Computed values

Sr2Fe3RuSi4 (space group P1) / DFT-r2SCAN / largest atomic moment: 2.51 μB / magnetisation: 0.00 T / size of the spin polarisation at Fermi level: 0.00 %
Rb6Cu4Pd5S12 (space group C2/m) / r2SCAN+rVV10 / volume: 24 Å³ per atom
PdO₂ (space group Pbcn, orthorhombic), spin-unpolarized / DFT-r2SCAN / energy of formation: -0.4 eV per atom
Ba₂YMoO₆ (space group Fm-3m, cubic) / DFT-r2SCAN / shear modulus: 71 GPa / Young's modulus: 184 GPa
CuGeC (space group P3) / DFT-r2SCAN / density: 5.56 g/cm³ / energy above competing phases: 67 meV/atom / cohesive energy: 5.06 eV/atom / states at Fermi level: 0.12 per eV per atom
MgV₂Se₄ (space group P2₁/m, monoclinic) / r2SCAN+rVV10 / volume: 20 Å³ per atom
ScAlTe₃ (space group Pnma, orthorhombic), spin-unpolarized / r2SCAN+rVV10 / energy of formation: -1.0 eV per atom
SrMn2Co2Al2Ge2 (space group I4mm) / DFT-r2SCAN / shear modulus: 60 GPa / Young's modulus: 142 GPa
CsSeO2F (space group Pnma) / DFT-r2SCAN / shear modulus: 12 GPa / Young's modulus: 30 GPa
Hf₂TaFe₈Al(100) surface (space group P-4m2, tetragonal) / DFT-r2SCAN / surface energy: 2.5 J/m²
Cr₅Co₁₁Ga₈ (space group P-42m, tetragonal), double counting: fixed, kelvin: 600 / PBEsol+DMFT at 600 K with a fixed double counting / magnetic ions' share of the states at the poorer edge of the gap by DMFT, taken as 0 if there is no gap or a wide band sets it: 0.00 %
Ga₂SeS (space group R3m, rhombohedral) / r2SCAN+rVV10 / bulk modulus: 34 GPa
Zr2TaTc2C3 (space group I4/mmm) / DFT-r2SCAN / bulk modulus: 271 GPa
V₃Fe₅Zn₂ (space group R3m, rhombohedral) / DFT-r2SCAN / density: 7.36 g/cm³ / energy above competing phases: 103 meV/atom / cohesive energy: 4.05 eV/atom / states at Fermi level: 0.72 per eV per atom
Ni₂O₃ (space group Fdd2, orthorhombic) / DFT-HSE06 / calculated least direct gap: 1.50 eV / density: 6.26 g/cm³ / energy above competing phases: 274 meV/atom [experiment: Ni2O3 (phase not stated): density = 4.8 g/cm³]
W₂MoN₅ (space group C222₁, orthorhombic) / DFT-r2SCAN / volume: 12 Å³ per atom